{"formula": "8-formula-unit SrTiO3 perovskite supercell with 4 Ca substituted for Sr", "case": "one quasi-random supercell, (111)-oriented film, 0% epitaxial strain, P1 symmetry", "xc": "r²SCAN+rVV10", "remark": "not checked against measurements", "mean in-plane stress σ∥ (tension positive) [GPa]": 0.3}